Computed values

| crystal | space group | system | functional | remark | result |
|---|---|---|---|---|---|
| PtZn2 | P-3m1 | on the lattice of PtAu2 | HSE06 | without LO-TO splitting | highest phonon wavenumber at q = 0 (without LO–TO splitting) 136 cm-1 |
| Ba3PdO4 | I4/mmm | - | PBEsol+DMFT | - | largest lasting magnetic moment of any d shell in the paramagnetic regime 0.000 Bohr magnetons; maximum instantaneous local moment of a d shell 0.854 Bohr magnetons |
| Na2MgSnSe4 | I-4 | at 1 GPa | BEEF-vdW | - | calculated energy band gap 1.70 eV |
| Cu2HgSnS4 | I-42m | under uniaxial strain of +2% in the [110] direction | vdW-DF | - | strain-induced change in total energy 1.690 meV atom⁻¹; longitudinal stress in uniaxial tension (+) or compression (−) 1.127 GPa |